First-principles data

compound  space group  functional  bulk modulus [GPa]
Hf2ZrFeCu2Al3  Amm2  r²SCAN  133
MgCu6Si2  P4/mmm  r²SCAN  126
CaCr4C4  I4/m  r²SCAN  188
Sr3Rh8B6 (strontium rhodium boride)  Fmmm  r²SCAN  174
Nb2Au  Fmmm  r²SCAN  180
Ca2ScAlS5 (calcium scandium aluminum sulfide)  Cmc21  r²SCAN  51
Nb3AlB8  P6/mmm  r²SCAN  255
Pd3B (palladium boride)  Pnma  r²SCAN  191